Calculations on the reaction SiClCH3* → SiCH3* + Cl* on Si-terminated C49-TiSi2(021) (axes a < c < b) with rev-vdW-DF2 yield a Si-Cl distance in the transition state (breaking bond) of 2.44 Å, a magnitude of the transition state's imaginary frequency (rigid slab) of 69 cm-1, a net Bader charge on the adsorbate in the transition state of -0.34 e and a zero-point correction to the forward barrier of -0.02 eV.